First-principles data

[hybrid DFT (HSE06)] monoclinic intermetallic NbPt₄Pd₂ (C2/m), (100) facet, 8.7 Å thick layer: calculated band gap = 0.00 eV
[hybrid DFT (HSE06)] tetragonal intermetallic Ti₂Al₃ (P4/m): calculated band gap = 0.00 eV
[DFT (PBEsol)] orthorhombic TaNb₅Se₂₄I₂ (Cccm) (remark: doubtful: the cell's symmetry or starting geometry may have kept it from a lower structure): calculated band gap = 0.16 eV
[GAM] HfSnO₄ (hafnium tin oxide), (001)-oriented film, thickness ≈ 10 Å, indices referred to the ordered cell, Se substituted for the outermost O: calculated band gap = 0.30 eV
[MS1] tetragonal YRh₂As₂ (yttrium rhodium arsenide) (P4/nmm): calculated band gap = 0.00 eV
[vdW-DF3-opt1] ordered Mg₀.₅Hg₀.₅S, (010)-oriented film, thickness ≈ 9 Å, indices referred to the ordered cell, Cd substituted for the outermost Hg: calculated band gap = 1.42 eV
[hybrid DFT (HSE06)] monoclinic Y₅Rh₂O₁₂ (yttrium rhodium oxide) (C2/m) (remark: doubtful): calculated band gap = 0.47 eV
[hybrid DFT (HSE06)] tetragonal CsNa₂TaS₄ (cesium sodium tantalum sulfide) (I4̄2m), (100) facet, 3.6 Å thick layer: calculated band gap = 3.23 eV